Calculated properties

* AlGa2NAs2 (Imm2), +2.25% uniaxial strain along [100]: SevenNet-l3i5 (machine-learned potential) (remark: without LO-TO splitting) highest optical phonon frequency at Γ 423 cm⁻¹
* orthorhombic TaPd$_2$ (Immm): SevenNet-l3i5 (machine-learned potential) (remark: without LO-TO splitting) highest optical phonon frequency at Γ 198 cm⁻¹
* hexagonal Ta$_4$V$_3$ (P6/mmm): SevenNet-l3i5 (machine-learned potential) (remark: without LO-TO splitting) highest optical phonon frequency at Γ 244 cm⁻¹
* Ti2RuMoN2 (Imm2): PBEsol (remark: without LO-TO splitting) highest optical phonon frequency at Γ 630 cm⁻¹
* trigonal In$_2$Al$_2$AsP$_3$ (P3m1): r2SCAN (remark: without LO-TO splitting) highest optical phonon frequency at Γ 439 cm⁻¹
* rhombohedral lanthanum aluminate (R-3c), uniaxially strained by +1% along [11-20]: r2SCAN (remark: without LO-TO splitting) highest optical phonon frequency at Γ 764 cm⁻¹
* Be3ZnTe4 (P-43m): PBEsol (remark: without LO-TO splitting) highest optical phonon frequency at Γ 500 cm⁻¹
* trigonal AlGa$_3$N$_2$P$_2$ (P3m1), keeping the AlGa$_3$N$_2$As$_2$ lattice: MACE-MPA-0 (machine-learned potential) (remark: without LO-TO splitting) highest optical phonon frequency at Γ 482 cm⁻¹
* tetragonal GaB$_4$P$_4$Sb (I-4): PET-OMat-S (machine-learned potential) (remark: without LO-TO splitting) highest optical phonon frequency at Γ 716 cm⁻¹
* tetragonal Mn$_2$FePb (P4/mmm): HSE06 (remark: doubtful; without LO-TO splitting) highest optical phonon frequency at Γ 196 cm⁻¹
* monoclinic SrPbTi$_2$SnO$_8$ (Cm), keeping the SrCaTi$_2$SnO$_8$ lattice: PBEsol (remark: without LO-TO splitting) highest optical phonon frequency at Γ 674 cm⁻¹
* rhombohedral Ti$_3$N$_2$ (R-3m), keeping the Hf$_3$N$_2$ lattice: HSE06 (remark: without LO-TO splitting) highest optical phonon frequency at Γ 451 cm⁻¹
* monoclinic ordered BCl$_{1.5}$I$_{1.5}$ (Pm), P = 4.5 GPa: rVV10 (remark: without LO-TO splitting) highest optical phonon frequency at Γ 871 cm⁻¹
* ScAl2N3 (P-6m2), -0.75% uniaxial strain along [1-100]: r2SCAN (remark: without LO-TO splitting) highest optical phonon frequency at Γ 799 cm⁻¹
* tetragonal Sc$_2$NiAg (P4/mmm): PET-OMat-S (machine-learned potential) (remark: without LO-TO splitting) highest optical phonon frequency at Γ 236 cm⁻¹
* trigonal LaYGa$_2$Ge$_2$ (P-3m1): PET-OMat-S (machine-learned potential) (remark: doubtful: this method may have relaxed the cell to another structure than the given one; without LO-TO splitting) highest optical phonon frequency at Γ 229 cm⁻¹
* rhombohedral BaInPdCd (R3m): HSE06 (remark: without LO-TO splitting) highest optical phonon frequency at Γ 147 cm⁻¹
* tetragonal MgAuCu₂ (I4/mmm): PBEsol (remark: without LO-TO splitting) highest optical phonon frequency at Γ 286 cm⁻¹
* tetragonal K$_2$SeI$_4$ (I4/mmm), sheared by +2.25% between the [001] and [110] axes: PBEsol (remark: without LO-TO splitting) highest optical phonon frequency at Γ 156 cm⁻¹
* AuInTe2 (I-42d): PBEsol+SOC (remark: without LO-TO splitting) highest optical phonon frequency at Γ 164 cm⁻¹
* orthorhombic PbSiC (Imm2): HSE06 (remark: doubtful: the k-mesh, or the interpolation on it, may be too coarse; without LO-TO splitting) highest optical phonon frequency at Γ 573 cm⁻¹
* cubic lanthanum hafnate (La$_2$Hf$_2$O$_7$) (Fd-3m), keeping the Lu$_2$Hf$_2$O$_7$ lattice: r2SCAN (remark: without LO-TO splitting) highest optical phonon frequency at Γ 860 cm⁻¹; vs expt.: unstrained La2Hf2O7 (pyrochlore, Fd-3m): highest zone-centre phonon 755 cm⁻¹ (powder, highest Raman-active mode, F2g, Raman spectroscopy)
* Ag3Tl2BiO6 (C2/m), +0.8% biaxial strain in the (100) plane: HSE06 (remark: without LO-TO splitting) highest optical phonon frequency at Γ 546 cm⁻¹
* rhombohedral Ag$_6$As$_2$O$_6$SeS (R3): MACE-MPA-0 (machine-learned potential) (remark: without LO-TO splitting) highest optical phonon frequency at Γ 909 cm⁻¹